C<sub>10</sub>H<sub>10</sub>Cl<sub>4</sub>CuN<sub>2</sub>S (space group #2) by HSE06 => calculated min. direct gap 2.98 eV
Ba<sub>3</sub>ZrOs<sub>2</sub>O<sub>9</sub> (space group #194), 189Os Mössbauer spectroscopy by r2SCAN => Os IS (vs. 189Ir source) 0.79 mm/s